Calculated properties

According to DFT-r2SCAN, Fe6 Ge6 Nb1 (P6/mmm, #191) has an average atomic basin volume of niobium from Bader analysis of 15.1 Å³, an average atomic basin volume of iron from Bader analysis of 11.1 Å³ and an average atomic basin volume of germanium from Bader analysis of 15.9 Å³.